Simulation summary

orthorhombic-I HfO2 (space group Pbca) by LDA (remark: doubtful: it includes the strain energy of another functional's geometry) → energy of formation -3.89 eV/atom; vs observed: HfO2 (phase not stated): formation enthalpy = -273.6 kcal/mol (298.15 K, combustion calorimetry)
InSn (space group Pm-3m) by SevenNet-0 (machine-learned potential) → energy of formation 0.02 eV/atom
Ti3Nb3Al2C4 (space group P-3m1) by PBE (remark: doubtful: it includes the strain energy of another functional's geometry) → energy of formation -0.76 eV/atom
Hf2ZrTiO8 (space group I-42m) by SevenNet-l3i5+D3(BJ) (machine-learned potential) → energy of formation -3.40 eV/atom
NbTaMo2Si4 (space group Pmmm) by PBEsol → energy of formation -0.22 eV/atom
LaPb2TaO6 (space group Fm-3m) by r2SCAN → energy of formation -2.42 eV/atom
HfTaNi6 (space group P-6m2) by PBE → energy of formation -0.43 eV/atom
Ca2ZrHfO6 (space group P4/mmm) by PBE → energy of formation -3.14 eV/atom
K3CdFe2F9 (space group P4/mmm) by PBE+U → energy of formation -2.77 eV/atom
GePbCSn (space group Pmm2) by optB88-vdW → energy of formation 0.78 eV/atom
V6BiSb (space group P-6m2) by LDA (remark: doubtful: it includes the strain energy of another functional's geometry) → energy of formation 0.05 eV/atom
Au2PdIn (space group P4/mmm) by PBEsol → energy of formation -0.29 eV/atom
TiSn3S6Se2 (space group Cm) by PBE (remark: doubtful: it includes the strain energy of another functional's geometry) → energy of formation -0.50 eV/atom
GaSb (space group P4/nmm) by r2SCAN (remark: doubtful: it includes the strain energy of another functional's geometry) → energy of formation 0.27 eV/atom; vs observed: GaSb (F-43m): formation enthalpy = -41.8 kJ/mol (298 K)
HfZrN2 (space group P4/mmm) by PET-OMat-S (machine-learned potential) → energy of formation -1.81 eV/atom
Ga4Sb3Bi (space group P-4m2) by PBE → energy of formation -0.10 eV/atom
GaKO2 (space group P63/mmc) by PBEsol → energy of formation -1.47 eV/atom
GaB7N4Sb4 (space group Pmm2) by rev-vdW-DF2 → energy of formation 0.24 eV/atom
LiNa3O2 (space group R-3m) by PBEsol → energy of formation -1.14 eV/atom
AlB2N2P (space group P3m1) by r2SCAN → energy of formation -0.73 eV/atom
TiP2S6 (space group Fdd2) by LDA (remark: doubtful: it relaxed to a cell whose proportions differ from the given one's by over 8%) → energy of formation -0.71 eV/atom
B4N3P (space group P-6m2) by LDA (remark: doubtful: it includes the strain energy of another functional's geometry) → energy of formation -0.38 eV/atom
Nb2WMoSe8 (space group Pmm2) by r2SCAN+D3(BJ) → energy of formation -0.82 eV/atom
PbGeO4 (space group I41md) by PBE+D3(BJ) → energy of formation -1.10 eV/atom